Simulation summary

H at an interstitial site in low-density amorphous InGaZnO4, ρ = 4.75 g cm⁻³, O–(1 Ga, 3 Zn) sites, mean value by DFT (r2SCAN) (remark: a learned potential made the glass; not checked against measurements) -> ΔE vs the average O site for the +1 charge state 0.01 eV